Simulation summary

PET-MAD run on NdNiSn2(131) slab (Cmcm) finished: energy of the H2 dissociation transition state, optimised and evaluated with a machine-learned interatomic potential = -0.22 eV, adsorption energy of intact H2 from a machine-learned potential, with geometries optimized by the same potential = -0.41 eV, E_ads(dissociated H2, adjacent fragments, MLIP//MLIP) = -0.58 eV
PET-MAD run on PtGaSi (R-3m), (0001) surface finished: energy of the H2 dissociation transition state, optimised and evaluated with a machine-learned interatomic potential = 0.92 eV, E_ads(dissociated H2, adjacent fragments, MLIP//MLIP) = 0.32 eV